Calculated properties

thermal ALD of molybdenum films on Mo(321) from MoO2I2, with B2H6 as the second reactant, doses: 10 Pa for 2 s then 100 Pa for 10 s, with 5 s purges / a mean-field microkinetic model on RPBE//rev-vdW-DF2 (worse than guessing on published processes) (remark: this model missed its lab check; every site acts as a step edge in the model; saturation is unsure, as dense layers rebuild the surface; no growth of Mo, with solid MoB2 favoured; that may be false, as this functional puts deposition too far uphill) / net growth per cycle (GPC) of Mo at 100 °C: 0.00 atoms/nm²